{"compound": "Y2AsI2", "space_group": "P-3m1", "method": "linear response in PBEsol", "electron-phonon coupling parameter λel-ph": 0.20}
{"compound": "ZrBeB", "space_group": "Pmma", "method": "linear response in r2SCAN", "electron-phonon coupling parameter λel-ph": 0.32}